DFT results

| Compound | Symmetry | System | Method | Remark | Result |
|---|---|---|---|---|---|
| α-gallium telluride | - | two-dimensional structure, 2 monolayers | r2SCAN+D3(BJ) | - | electron effective mass m* 0.26 m₀ |
| Zr4Co7Ge6 | Im-3m | neutral Co vacancy (4-fold site), 34-atom cell | r²SCAN | - | average outward displacement of the defect's nearest neighbors -0.061 Å; largest host-atom relaxation distance 0.062 Å |
| monoclinic InGaS2 | P2_1/m | (010) face, 7.3 Å thin film | HSE | - | electron affinity 3.22 eV |
| Nb2Cr3Co | R-3m | neutral Nb vacancy, 24-atom cell | HISS | - | electronic DOS in a window of about ±0.4 eV centered on the Fermi energy 0.675 states/eV per atom |
| Pd3Sb2 | Ibam | neutral Sb vacancy, 30-atom cell, Pd-rich | HSE | doubtful: it includes the strain energy of another functional's geometry | ΔEf 0.86 eV |
| monoclinic CuNiO2 | C2/m | (100) face, 12.1 Å thin film | r2SCAN+SOC | doubtful | work function 4.57 eV |
| Ta4WC5 | I4/mmm | (001) surface, 11.0 Å film | r²SCAN | - | E_surf 1.69 J/m^2 |
| PrGeSi | Imma | - | r²SCAN | doubtful: it relaxed to a cell whose proportions differ from the given one's by over 8% | average volume per atom 22.1 Å^3/atom |